Crystal; System; Method; Remark; Total-energy difference E − E(polar) [meV per 5-atom cell]
monolayer Al2SeTe2 in the α-In2Se3 structure with atomic sequence Se–Al–Te–Al–Te from bottom to top; polar form taken as the one with the 4-coordinated metal below, here a different polar stacking, AbBaC, on its own optimized lattice; DFT (PBEsol); "not checked against measurements; rough, as the gap is nearly or fully closed; the gap closes away from the polar form, so it's sensitive to the k-mesh"; -6.16
an α-In2Se3-type monolayer of AlInSe2Te (Se-Al-Te-In-Se from the bottom); the polar form is the one with its fourfold metal below, in a form that is polar, but stacked as AbBaC, on the polar form's lattice; DFT (PBEsol); "not checked against measurements; rough, as the gap is nearly or fully closed; the gap closes away from the polar form, so it's sensitive to the k-mesh; the polar form is unstable"; -14.72
an α-In2Se3-type monolayer of GaInTe3 (Te-Ga-Te-In-Te from the bottom); the polar form is the one with its fourfold metal below, in a form with sixfold metals and the middle anion centred (AbCaB), on its own relaxed lattice; r²SCAN+rVV10; "not checked against measurements; the gap closes away from the polar form, so it's sensitive to the k-mesh"; 420.97
single-layer Ga2O3 with an α-In2Se3-type structure; in a form with sixfold metals and the middle anion centred (AbCaB), on its own relaxed lattice; r²SCAN+rVV10; not checked against measurements; 42.62